DFT results

Crystal; Space group; Method; Bulk modulus B [GPa]
YBiSe3; R3m, no. 160; r2SCAN+rVV10; 34
Zr3V2Ga3; P63/mcm; r2SCAN meta-GGA; 115
Li2GeF6; P321, no. 150; r2SCAN meta-GGA; 50
HfTi3; Cmcm, no. 63; r2SCAN meta-GGA; 114
Li2NpN2; P-3m1, no. 164; r2SCAN meta-GGA; 122
FeInTeO6; P42nm; r2SCAN+U; 193
β-KCeF4; -; r2SCAN+U; 62
Mg2Ir3Ge2; R-3m, no. 166; r2SCAN meta-GGA; 153
cubic perovskite SrHfO3; -; r2SCAN meta-GGA; 175
ZrCo3B2; P6/mmm, no. 191; r2SCAN meta-GGA; 263
C16H6O8Pb2; C2/m, no. 12; r2SCAN+rVV10; 34
La4PN2; Cmcm, no. 63; r2SCAN meta-GGA; 79
Hf4MoPd3; P4/mmm, no. 123; r2SCAN meta-GGA; 161
Ir3PtGa4; P4/mmm, no. 123; r2SCAN meta-GGA; 227
Zr3Mn2Al; P4/mmm, no. 123; r2SCAN meta-GGA; 92
NbPd2Zn3; P4/mmm, no. 123; r2SCAN meta-GGA; 159
Ba3Sn2As4; P21/c, no. 14; r2SCAN+rVV10; 40
Sr2Pd3O8; R-3m; r2SCAN meta-GGA; 120
Ca2MgRh4Ga3; P-4m2, no. 115; r2SCAN meta-GGA; 105
Ti4NbB6; Cmmm, no. 65; r2SCAN meta-GGA; 236
Mg4NiCu; P4/mcc, no. 124; r2SCAN meta-GGA; 63
MgZrRuSn; F-43m, no. 216; r2SCAN meta-GGA; 137
Ba4SnTe5; I4, no. 79; r2SCAN+rVV10; 32
La14ScMg; P4/mmm; r2SCAN meta-GGA; 25
Ba8SrCa2; C2/m, no. 12; r2SCAN meta-GGA; 10
BaCuIn3; I4mm, no. 107; r2SCAN meta-GGA; 49
Pd2CuSb; Fm-3m, no. 225; r2SCAN meta-GGA; 142
Ba2PtIn; Cm, no. 8; r2SCAN+rVV10; 17
MnTiSe4; C2/m, no. 12; r2SCAN+rVV10; 35
Mg3IrO6; R-3; r2SCAN meta-GGA; 144
ZrPdP; Pnma; r2SCAN meta-GGA; 176
K2ZnSb(SH)S3; P-1, no. 2; r2SCAN meta-GGA; 22